intermetallic CrCo2 in Immm was studied in GGA-PBEsol, where its crystal density equals 9.112 g cm⁻³, its average nearest-neighbour interatomic distance equals 2.432 Å, its lattice parameter a equals 2.432 Å, its unit-cell parameter b equals 3.461 Å, its lattice constant c equals 7.356 Å and its avg. NN distance at the Co site (12 neighbors) equals 2.443 Å. Within r2SCAN meta-GGA, intermetallic RuIr2 in I4/mmm is found to have a crystal density of 19.25 g cm⁻³, an average nearest-neighbour interatomic distance of 2.683 Å, a lattice parameter a of 2.701 Å, a lattice constant c of 11.48 Å and an avg. NN distance at the Ir site (12 neighbors) of 2.710 Å. BeCdSi2As4 in I-4 was studied in r2SCAN meta-GGA, where its crystal density equals 4.635 g cm⁻³, its average nearest-neighbour interatomic distance equals 2.358 Å, its lattice parameter a equals 5.595 Å, its lattice constant c equals 10.93 Å and its avg. NN distance at the Be site (4 neighbors) equals 2.308 Å. intermetallic TiTaNb2 in F-43m was studied in r2SCAN meta-GGA, where its crystal density equals 9.694 g cm⁻³, its average nearest-neighbour interatomic distance equals 2.847 Å, its lattice parameter a equals 6.574 Å and its avg. NN distance at the Nb site (8 neighbors) equals 2.847 Å. Within r2SCAN meta-GGA, magnesium zinc oxide (MgZn5O6) in P3m1 is found to have a crystal density of 5.240 g cm⁻³, an average nearest-neighbour interatomic distance of 1.970 Å, a lattice parameter a of 3.243 Å, a lattice constant c of 15.56 Å and an avg. NN distance at the O site (4 neighbors) of 1.973 Å. In experiments on unstrained MgTe (wurtzite, P63mc), the density is 3.85 g/cm³. MgTe in F-43m (-1% uniaxial strain along [110]) was studied in r2SCAN meta-GGA, where its crystal density equals 3.755 g cm⁻³, its average nearest-neighbour interatomic distance equals 2.792 Å, its shortest center-to-vertex distance in the Te coordination polyhedron equals 2.792 Å, its first-shell Te bond distance (max.) equals 2.797 Å and its mean strain normal to the load axis equals 0.325 %. intermetallic SrAu2Ga in R-3m was studied in r2SCAN meta-GGA, where its crystal density equals 9.652 g cm⁻³, its average nearest-neighbour interatomic distance equals 2.838 Å, its lattice parameter a equals 4.510 Å, its lattice constant c equals 16.15 Å and its avg. NN distance at the Ga site (6 neighbors) equals 2.678 Å. ordered La5Mg0.5Cd0.5 in I4/mmm was studied in GGA-PBEsol, where its crystal density equals 6.553 g cm⁻³, its average nearest-neighbour interatomic distance equals 3.477 Å, its lattice parameter a equals 5.226 Å, its lattice constant c equals 28.32 Å and its mean radius of the first coordination shell around the lanthanum site equals 3.622 Å. SrSiF6 in Fm-3m was studied in r2SCAN meta-GGA, where its crystal density equals 2.769 g cm⁻³, its average nearest-neighbour interatomic distance equals 1.781 Å, its lattice parameter a equals 8.198 Å and its avg. NN distance at the Sr site (6 neighbors) equals 2.407 Å. magnesium tin phosphide (MgSnP2) in I-42d was studied in r2SCAN meta-GGA, where its crystal density equals 3.411 g cm⁻³, its average nearest-neighbour interatomic distance equals 2.525 Å, its lattice parameter a equals 5.893 Å, its lattice constant c equals 11.49 Å and its avg. NN distance at the Mg site (4 neighbors) equals 2.543 Å. Within r2SCAN meta-GGA, Ga3AlSbP2N in Pmm2 is found to have a crystal density of 4.729 g cm⁻³, an average nearest-neighbour interatomic distance of 2.204 Å, a lattice parameter a of 3.731 Å, a unit-cell parameter b of 7.736 Å, a lattice constant c of 5.279 Å and an average bond length from Sb to its 4 closest atoms of 2.589 Å. Within r2SCAN meta-GGA, Be2PAt in I-42d is found to have a crystal density of 5.132 g cm⁻³, an average nearest-neighbour interatomic distance of 2.276 Å, a lattice parameter a of 5.567 Å, a lattice constant c of 10.82 Å and an avg. NN distance at the Be site (2 neighbors) of 2.125 Å. SrLu2S2H4 in I4/mmm was studied in HSE06 hybrid DFT, where its crystal density equals 6.377 g cm⁻³, its average nearest-neighbour interatomic distance equals 2.443 Å, its lattice parameter a equals 3.739 Å, its lattice constant c equals 18.84 Å and its avg. NN distance at the Lu site (4 neighbors) equals 2.346 Å. intermetallic PtIn6 in P4/mmm was studied in r2SCAN meta-GGA, where its crystal density equals 8.562 g cm⁻³, its average nearest-neighbour interatomic distance equals 2.919 Å, its lattice parameter a equals 4.557 Å, its lattice constant c equals 8.255 Å and its avg. NN distance at the Pt site (8 neighbors) equals 2.798 Å. intermetallic Ir2Mg3 in P-3m1 was studied in r2SCAN meta-GGA, where its crystal density equals 8.448 g cm⁻³, its average nearest-neighbour interatomic distance equals 2.594 Å, its lattice parameter a equals 4.441 Å, its lattice constant c equals 5.263 Å and its mean radius of the first coordination shell around the magnesium site equals 2.872 Å. Within GGA-PBEsol, Na2LiAc3Sb3H3 in R32 is found to have a crystal density of 6.957 g cm⁻³, an average nearest-neighbour interatomic distance of 2.446 Å, a lattice parameter a of 8.180 Å, a lattice constant c of 13.62 Å, an average Li nearest-neighbor distance of 2.192 Å and an average Na nearest-neighbor distance of 2.266 Å. When Hf2InN (P63/mmc) is measured, c = 14.74 Å (Cr2AlC type). Hf2InN in P63/mmc was studied in r2SCAN meta-GGA, where its crystal density equals 12.05 g cm⁻³, its average nearest-neighbour interatomic distance equals 2.454 Å, its lattice parameter a equals 3.235 Å, its lattice constant c equals 14.77 Å and its avg. NN distance at the Hf site (3 neighbors) equals 2.247 Å. Within r2SCAN meta-GGA, MgSF in C2/m is found to have a crystal density of 2.466 g cm⁻³, an average nearest-neighbour interatomic distance of 2.014 Å, a lattice parameter a of 9.633 Å, a unit-cell parameter b of 3.522 Å, a lattice constant c of 6.076 Å and a β (conventional cell) of 100.1 degrees. Measurements on unstrained BP (cubic, F-43m) find a density of 2.97 g/cm³. zinc-blende BP in F-43m (-2% uniaxial strain along [110]) was studied in r2SCAN meta-GGA, where its crystal density equals 3.030 g cm⁻³, its average nearest-neighbour interatomic distance equals 1.943 Å, its shortest center-to-vertex distance in the P coordination polyhedron equals 1.943 Å, its first-shell P bond distance (max.) equals 1.961 Å and its mean strain normal to the load axis equals 0.210 %. intermetallic SrHfAu2 in P4/mmm was studied in r2SCAN meta-GGA, where its crystal density equals 11.88 g cm⁻³, its average nearest-neighbour interatomic distance equals 3.003 Å, its lattice parameter a equals 3.500 Å, its lattice constant c equals 7.533 Å and its avg. NN distance at the Au site (5 neighbors) equals 2.892 Å. Within HSE06 hybrid DFT, strontium tin nitride (SrSnN2) in I-42d is found to have a crystal density of 5.739 g cm⁻³, an average nearest-neighbour interatomic distance of 2.193 Å, a lattice parameter a of 5.883 Å, a lattice constant c of 7.838 Å and an avg. NN distance at the Sn site (4 neighbors) of 2.067 Å. LiHg2TlSe2O2 in C2 was studied in r2SCAN meta-GGA, where its crystal density equals 8.020 g cm⁻³, its average nearest-neighbour interatomic distance equals 2.209 Å, its lattice parameter a equals 12.03 Å, its unit-cell parameter b equals 5.599 Å, its lattice constant c equals 5.423 Å and its β (conventional cell) equals 114.5 degrees. tantalum tungsten nitride (Ta7WN8) in P-3m1 was studied in r2SCAN meta-GGA, where its crystal density equals 15.24 g cm⁻³, its average nearest-neighbour interatomic distance equals 2.221 Å, its lattice parameter a equals 5.783 Å, its lattice constant c equals 5.879 Å, its average bond length from W to its 6 closest atoms equals 2.217 Å and its average bond length from Ta to its 6 closest atoms equals 2.225 Å. In3PAs2 in Pmm2 was studied in r2SCAN meta-GGA, where its crystal density equals 5.278 g cm⁻³, its average nearest-neighbour interatomic distance equals 2.598 Å, its lattice parameter a equals 4.272 Å, its unit-cell parameter b equals 12.82 Å, its lattice constant c equals 6.034 Å and its avg. NN distance at the In site (4 neighbors) equals 2.616 Å.